DFT results

clean Rh(111), reacted XeF2 (split into Xe (on Rh) and 2 × F (on Rh)), at a coverage of 1.01/nm² by r²SCAN on r²SCAN+rVV10 geometries (remark: other products may be lower) -> work function with the adsorbate 5.01 eV
a-InGaZnO4 with an OH site density of 6.9 sites/nm², butanethiol adsorbed, simulation cell cross-section 1.16 nm² by HSE06-D3(BJ)//r²SCAN+rVV10 (remark: not checked against measurements; one patch of a glass that a learned potential made; the slab has a lower form) -> molecular adsorption energy (negative if bound) -0.98 eV